With LDA, we obtain for an In dopant on a Sn site (In_Sn) in Cu3Sn (#194) (1 in 6) a density of states within about 0.4 eV of the Fermi level of 0.266 states/eV per atom.